Calculations on GeS in Pbcn with r2SCAN+rVV10 yield a formation energy of -0.2 eV/atom. Experiment gives GeS (Pnma) a formation enthalpy of -69 kJ/mol (298 K). With hybrid DFT (HSE06), we obtain for Mg2Cd3ZnO6 in C2/m a calculated least direct gap of 2.58 eV and a calculated band gap with spin-orbit coupling of 2.27 eV. Calculations on Er6AuAl5O18 in P21 with r2SCAN0 yield a volume of 10 Å³/atom. With r2SCAN+rVV10, we obtain for the LiVO2(OH)2(111) surface in #5 (remark: may be polar) a surface energy of 0.5 J/m2.